DFT results

With RPBE//rev-vdW-DF2, we obtain for the reaction Ir(acac)(CO)2(g) → Ir(s) + C2H4(g) + 1/2 C2H2(g) + 4 CO(g) + H2(g) (acac: acetylacetonate) (remark: this method missed its lab check, putting depositions too far uphill) a ZPE-uncorrected reaction energy (electronic energies only) of 5.19 eV, a ΔG_rxn (200 °C, each gas at 1 bar) of 0.70 eV, a ΔG_rxn (300 °C, each gas at 1 bar) of -0.11 eV and a ΔG_rxn (400 °C, each gas at 1 bar) of -0.92 eV.
With r²SCAN+rVV10//rev-vdW-DF2, we obtain for the reaction RuCp2(g) + chd(g) → Ru(s) + C6H6(g) + 2 CpH(g) (chd: 1,3-cyclohexadiene) (remark: this method missed its lab check, putting depositions too far uphill) a ZPE-uncorrected reaction energy (electronic energies only) of 0.03 eV, a ΔG_rxn (200 °C, each gas at 1 bar) of -0.88 eV, a ΔG_rxn (300 °C, each gas at 1 bar) of -1.06 eV and a ΔG_rxn (400 °C, each gas at 1 bar) of -1.23 eV.
With optB88-vdW//rev-vdW-DF2, we obtain for the reaction Rh(cod)Cp(g) + 13 NH3(g) → Rh(s) + 13 HCN(g) + 43/2 H2(g) (cod: 1,5-cyclooctadiene) (remark: this method missed its lab check, putting depositions too far uphill) a ZPE-uncorrected reaction energy (electronic energies only) of 26.33 eV, a ΔG_rxn (200 °C, each gas at 1 bar) of 7.99 eV, a ΔG_rxn (300 °C, each gas at 1 bar) of 5.20 eV and a ΔG_rxn (400 °C, each gas at 1 bar) of 2.36 eV.
With rev-vdW-DF2, we obtain for the reaction Mo(N(CH3)2)4(g) → Mo(s) + 4 CH3NCH2(g) + 2 H2(g) (remark: this method missed its lab check, putting depositions too far uphill) a ZPE-uncorrected reaction energy (electronic energies only) of 3.22 eV, a ΔG_rxn (200 °C, each gas at 1 bar) of -0.96 eV, a ΔG_rxn (300 °C, each gas at 1 bar) of -1.69 eV and a ΔG_rxn (400 °C, each gas at 1 bar) of -2.42 eV.
With r²SCAN+rVV10//rev-vdW-DF2, we obtain for the reaction NiCp2(g) + SiH3CH3(g) → NiSi(s) + 11/5 CpH(g) + 7/5 H2(g) (remark: this method missed its lab check, putting depositions too far uphill) a ZPE-uncorrected reaction energy (electronic energies only) of -0.59 eV, a ΔG_rxn (200 °C, each gas at 1 bar) of -1.52 eV, a ΔG_rxn (300 °C, each gas at 1 bar) of -1.70 eV and a ΔG_rxn (400 °C, each gas at 1 bar) of -1.88 eV.
Calculations on the reaction 2 Co(acac)3(g) + 9 Al(N(CH3)2)3(g) → Co2Al9(s) + 6 CH3CHCH2(g) + 15 CH3NCH2(g) + 6 C2H4(g) + 12 HCN(g) + 12 CO(g) + 57/2 H2(g) (acac: acetylacetonate) with RPBE//rev-vdW-DF2 (remark: this method missed its lab check, putting depositions too far uphill) yield a ZPE-uncorrected reaction energy (electronic energies only) of 53.78 eV, a ΔG_rxn (200 °C, each gas at 1 bar) of -4.68 eV, a ΔG_rxn (300 °C, each gas at 1 bar) of -14.85 eV and a ΔG_rxn (400 °C, each gas at 1 bar) of -25.04 eV.
With RPBE//rev-vdW-DF2, we obtain for the reaction Ti(N(CH3)2)4(g) + Al(CH3)3(g) + 7/2 H2(g) → TiAl(s) + 4 HN(CH3)2(g) + 3 CH4(g) (remark: this method missed its lab check, putting depositions too far uphill) a ZPE-uncorrected reaction energy (electronic energies only) of -1.87 eV, a ΔG_rxn (200 °C, each gas at 1 bar) of -2.10 eV, a ΔG_rxn (300 °C, each gas at 1 bar) of -2.27 eV and a ΔG_rxn (400 °C, each gas at 1 bar) of -2.43 eV.